Q: What does DFT-PBEsol give for Hf6 Sb2 V1 (space group P6̄2m, hexagonal)?
A: The Θ_D (elastic) is 234.4 K.

Task: estimate the PET-OMat-S (machine-learned potential) result for Ir1 Sr1 (space group Pnma, orthorhombic).
Answer: Θ_D (elastic) 178.5 K

Q: What does DFT-PBEsol give for Br2 H1 K1 (space group I4/mcm, tetragonal)?
A: The Θ_D (elastic) is 168.5 K.

Q: What does DFT-PBEsol give for Br1 F2 Hg1 Rb1 (space group P2₁/m, monoclinic)?
A: The Θ_D (elastic) is 111.7 K.

Task: estimate the DFT-r2SCAN result for Al3 B1 P4 (space group Cm, monoclinic).
Answer: Θ_D (elastic) 635.4 K

Task: estimate the DFT-PBEsol result for BaPdAg2 (space group R-3m).
Answer: Θ_D (elastic) 177.9 K

Q: What does DFT-PBEsol give for In1 Pd8 Sn2 (space group Immm, orthorhombic)?
A: The Θ_D (elastic) is 275.8 K.

Q: What does DFT-PBEsol give for Ba3 La1 O4 (space group C2/m, monoclinic)?
A: The Θ_D (elastic) is 317.7 K.

Q: What does PET-OMat-S (machine-learned potential) give for Al2 As1 Ga4 P3 Sb2 (space group R3, rhombohedral)?
A: The Θ_D (elastic) is 333.3 K.

Q: What does DFT-PBEsol give for Ba2SrBi2 (space group P-3m1)?
A: The Θ_D (elastic) is 130.5 K.

Q: What does DFT-PBEsol give for Br3 Ca2 Cd1 Sb1 (space group P4/mmm, tetragonal)?
A: The Θ_D (elastic) is 218.1 K.

Task: estimate the DFT-PBEsol result for Al1 In2 Zr1 (space group I4/mmm, tetragonal).
Answer: Θ_D (elastic) 365.5 K